Task: estimate the DFT-r2SCAN result for vacancy-mediated Mg diffusion in rhodium aluminide [#221] (occupying the Al lattice site, associated with a missing Al atom).
Answer: magnesium Bader net charge in the minimum-energy state 1.62 e, Mg magnetic moment in the lowest-energy configuration 0 μ_B, ΔV_rel (ground state) -4.3 Å³, closest Mg-Rh contact in the lowest-energy structure 2.61 Å and closest Mg-Al contact in the lowest-energy structure 2.95 Å

Q: What does DFT-r2SCAN give for a Mg-for-Al substitution next to a Zr-for-Al substitution in α-aluminium oxide (charge 0, atom: Mg with 6 O at 1.90 to 2.13 Å, part of the defect)?
A: The ground-state q_Bader(Mg) is 1.66 e.

Task: estimate the DFT-r2SCAN result for a Mg-for-Zr substitution next to a Ti-for-Zr substitution in monoclinic zirconium oxide (charge 0, atom: Mg with 7 O at 2.02 to 2.38 Å, part of the defect).
Answer: ground-state q_Bader(Mg) 1.71 e

Q: What does DFT-r2SCAN give for an Mg atom dissolved interstitially in amorphous Ru46W28N26 (largest-void insertion with ionic relaxation, mean of the per-site values) (remark: a learned potential made the glass)?
A: The Bader charge of Mg at the saddle point of the lowest-barrier hop is 1.66 e, the atomic volume of Mg from Bader analysis, saddle point of the easiest hop is 5.0 Å³, the atomic magnetic moment of Mg at the saddle of the minimum-barrier hop is 0 μ_B and the distance between Mg and the closest neighboring atom at the saddle point of the lowest-barrier jump is 2.00 Å.